Simulation summary

ordered GaTe₀.₅S₀.₅, ultrathin sheet / PET-MAD-S 1.6 (machine-learned potential) / highest zone-centre vibration of the computed cell 320.9 cm⁻¹